Computed values

Ru2ZrGe (P4/mmm) was studied in r²SCAN+D3(BJ) (remark: doubtful: the cell and its end members may not have kept one structure), where its energy relative to the composition-weighted average of RuGe and RuZr in their Pm-3m forms equals -125.4 meV/atom.